GaPt₂Pd₄La₂ (space group C2/m, #12) | r2SCAN | D(E) averaged from about 0.4 eV below to about 0.4 eV above E_F 0.345 states/eV per atom | mixing enthalpy with respect to C2/m La₂Pt₆Ga and C2/m La₂Pd₆Ga -15.37 meV atom⁻¹
Mn₃Cr₂V₄ (space group P3̄m1, #164), neutral vanadium-on-Cr antisite defect, 36-atom supercell | HSE06 | D(E) averaged from about 0.4 eV below to about 0.4 eV above E_F 0.397 states/eV per atom
IrCuAl2 (space group Cmme), Si substituting for Al (12-fold site), 1 in 24 | HISS | D(E) averaged from about 0.4 eV below to about 0.4 eV above E_F 0.101 states/eV per atom
AuCu3In (space group C2/c), Pb substituting for In, 1 in 6 | PBEsol | D(E) averaged from about 0.4 eV below to about 0.4 eV above E_F 0.282 states/eV per atom
La₆AsP₂Te₃ (space group P1̄, #2), Se_P defect, 1 out of 8 | BEEF-vdW | D(E) averaged from about 0.4 eV below to about 0.4 eV above E_F 0.520 states/eV per atom
Sr2Ir3PtGa4 (space group P-4m2) | LDA | D(E) averaged from about 0.4 eV below to about 0.4 eV above E_F 0.377 states/eV per atom
Sn₂CuAu (space group P3̄m1, #164) | PBEsol | D(E) averaged from about 0.4 eV below to about 0.4 eV above E_F 0.327 states/eV per atom
HfPtNi4 (space group F-43m), neutral Hf vacancy, 24-atom cell | LDA (remark: doubtful) | D(E) averaged from about 0.4 eV below to about 0.4 eV above E_F 1.490 states/eV per atom